{"formula": "Mg2Ni6B(100) surface", "sg": "No. 225", "xc": "DFT-r2SCAN", "specific surface energy [J/m²]": 2.14}
{"formula": "B2 NiGa(221) surface", "case": "NM calculation", "xc": "DFT-r2SCAN", "specific surface energy [J/m²]": 1.46}
{"formula": "Li2Al3SbO8", "sg": "R-3m", "case": "(11-23) surface", "xc": "DFT-r2SCAN", "remark": "may be polar", "specific surface energy [J/m²]": 1.81}
{"formula": "Li2PtGa", "sg": "F-43m", "case": "(331) surface", "xc": "DFT-PBE", "specific surface energy [J/m²]": 0.88}
{"formula": "Cs2Lu4Rh11(0001) surface", "sg": "No. 164", "xc": "DFT-PBE", "specific surface energy [J/m²]": 0.01}
{"formula": "Cu3ZnTe4", "sg": "P-3m1", "case": "(0001) surface", "xc": "DFT-PBE", "specific surface energy [J/m²]": 0.01}
{"formula": "Zn2SnS4(110) surface", "sg": "No. 82", "xc": "r2SCAN+rVV10", "specific surface energy [J/m²]": 0.90}
{"formula": "SrPd(211) surface", "sg": "No. 221", "xc": "r2SCAN+rVV10", "specific surface energy [J/m²]": 0.82}
{"formula": "wurtzite AlP(10-10) surface", "xc": "r2SCAN+rVV10", "specific surface energy [J/m²]": 1.04}
{"formula": "r-BS(0001) surface", "xc": "DFT-r2SCAN", "specific surface energy [J/m²]": 0.03}
{"formula": "CsTaNbS4", "sg": "P21/m", "case": "(101) surface", "xc": "DFT-r2SCAN", "specific surface energy [J/m²]": 0.32}
{"formula": "WMo7N12(112) surface", "sg": "No. 5", "xc": "DFT-r2SCAN", "specific surface energy [J/m²]": 2.44}